First-principles data

1. α-germanium, Co(Ge), at the measured lattice, charge 0, spin 1/2, about C3v symmetry, nucleus: Ge with 4 Ge at 2.44 to 2.46 Å, 3.99 Å from the atom with the most spin, mean of 3 alike: PBEsol on HSE06 geometries (remark: another electronic state than HSE06's; may be spin-contaminated; the isotropic part lacks core polarization) isotropic ⁷³Ge hyperfine constant -7.42 MHz, anisotropic ⁷³Ge hyperfine coupling constant b (A∥ = a + 2b) -0.24 MHz
2. hexagonal germanium(IV) oxide, P(Ge)-Al(Ge) pair, charge +1, spin 1/2, about C1 symmetry, nucleus: Ge with 4 O at 1.72 to 1.83 Å, 1.83 Å from the atom with the most spin: r2SCAN on HSE06 geometries (remark: HSE06, which gave the structure, may spread the hole too far; the isotropic part lacks core polarization) isotropic ⁷³Ge hyperfine constant 12.6 MHz, anisotropic ⁷³Ge hyperfine coupling constant b (A∥ = a + 2b) 0.35 MHz
3. diamond cubic elemental silicon (Fd-3m), S(Si)-Ge(Si) pair, charge +1, spin 1/2, about C3v symmetry, nucleus: Ge with 3 Si at 2.36 Å, part of the defect and with the most spin: DD-PBE0 on HSE06 geometries (remark: the isotropic part lacks core polarization) isotropic ⁷³Ge hyperfine constant -31.5 MHz, anisotropic ⁷³Ge hyperfine coupling constant b (A∥ = a + 2b) -15.3 MHz
4. wurtzite gallium mononitride (P6₃mc), Li(Ga)-Ge(Ga) pair, charge 0, spin 1/2, about Cs symmetry, nucleus: Ge with 4 N at 1.83 to 1.89 Å, part of the defect, 5.12 Å from the atom with the most spin: r2SCAN on HSE06 geometries (remark: the isotropic part lacks core polarization) isotropic ⁷³Ge hyperfine constant 0.13 MHz, anisotropic ⁷³Ge hyperfine coupling constant b (A∥ = a + 2b) -0.09 MHz
5. 2H-aluminium nitride, Hf(Al)-Ge(Al) pair, charge -1, spin 1/2, about Cs symmetry, nucleus: Ge with 3 N at 1.99 to 2.00 Å and 1 Hf at 2.59 Å, part of the defect, 2.59 Å from the atom with the most spin: HSE06 (remark: the isotropic part lacks core polarization) isotropic ⁷³Ge hyperfine constant 74.6 MHz, anisotropic ⁷³Ge hyperfine coupling constant b (A∥ = a + 2b) -5.88 MHz
6. zinc-blende SiGe, Coᵢ, an ordered alloy, charge 0, spin 3/2, about Td symmetry, nucleus: Ge with 4 Si at 2.40 to 2.43 Å and 1 Co at 2.80 Å, 2.8 Å from the atom with the most spin, mean of 6 alike: HSE06 (remark: the isotropic part lacks core polarization) isotropic ⁷³Ge hyperfine constant -6.56 MHz, anisotropic ⁷³Ge hyperfine coupling constant b (A∥ = a + 2b) 0.10 MHz
7. beta-trisilicon tetranitride (P6₃/m), Hf(Si)-Ge(Si) pair, charge -1, spin 1/2, about C1 symmetry, nucleus: Ge with 4 N at 1.79 to 1.83 Å, part of the defect, 3.33 Å from the atom with the most spin: HSE06 (remark: this charge is never the stable one; the isotropic part lacks core polarization) isotropic ⁷³Ge hyperfine constant -0.01 MHz, anisotropic ⁷³Ge hyperfine coupling constant b (A∥ = a + 2b) -0.11 MHz